{"formula": "C1 Si5", "sg": "P3m1", "xc": "r²SCAN", "remark": "doubtful", "density of states within about 0.4 eV of the Fermi level [states/eV per atom]": 0.079}
{"formula": "Mo3 N4 W1", "sg": "P-6m2", "case": "neutral nitrogen interstitial (N_i), 32 atoms per supercell", "xc": "PW91", "density of states within about 0.4 eV of the Fermi level [states/eV per atom]": 0.377}
{"formula": "Cd3 O4 Zn1", "sg": "Pm-3m", "xc": "GGA-PBEsol", "remark": "doubtful", "density of states within about 0.4 eV of the Fermi level [states/eV per atom]": 0.052}
{"formula": "Al4 As1 B4 N7", "sg": "Pm", "case": "carbon-for-nitrogen substitution (C_N) (site 2 of 7), with 3.57% carbon", "xc": "rVV10", "remark": "doubtful: the k-mesh, or the interpolation on it, may be too coarse", "density of states within about 0.4 eV of the Fermi level [states/eV per atom]": 0.017}
{"formula": "Na3N", "sg": "P6/mmm", "case": "O substituting for N, 8.33% O", "xc": "r²SCAN", "density of states within about 0.4 eV of the Fermi level [states/eV per atom]": 0.064}
{"formula": "H1 Ti1", "sg": "Fm-3m", "case": "tungsten-for-titanium substitution (W_Ti), 1 out of 16", "xc": "WC", "density of states within about 0.4 eV of the Fermi level [states/eV per atom]": 0.829}
{"formula": "Hf1 O1 S3 Zr1", "sg": "Amm2", "case": "nitrogen-for-oxygen substitution (N_O), 1 out of 4", "xc": "WC", "remark": "doubtful", "density of states within about 0.4 eV of the Fermi level [states/eV per atom]": 0.176}
{"formula": "Pt2SSe2Te", "sg": "P3m1", "case": "neutral Pt vacancy (next to 3 S and 3 Te), 24-atom cell", "xc": "r2SCAN+D3(BJ)", "density of states within about 0.4 eV of the Fermi level [states/eV per atom]": 0.371}
{"formula": "Al2 Co1 Ru1", "sg": "Fm-3m", "xc": "revPBE", "remark": "doubtful", "density of states within about 0.4 eV of the Fermi level [states/eV per atom]": 0.530}
{"formula": "CoNi3Si8", "sg": "Pm-3m", "case": "Mn substituting for Ni, 1 in 6", "xc": "GGA-PBE", "density of states within about 0.4 eV of the Fermi level [states/eV per atom]": 0.266}
{"formula": "Al2 Nb1 Ru1", "sg": "I-4m2", "case": "platinum-for-ruthenium substitution (Pt_Ru), 1 out of 8", "xc": "GGA-PBE", "density of states within about 0.4 eV of the Fermi level [states/eV per atom]": 0.539}
{"formula": "Al1 As1 In3 Sb3", "sg": "R3m", "case": "neutral arsenic-on-indium antisite (As_In) (site 1 of 3), 32 atoms per supercell", "xc": "BLYP", "density of states within about 0.4 eV of the Fermi level [states/eV per atom]": 0.491}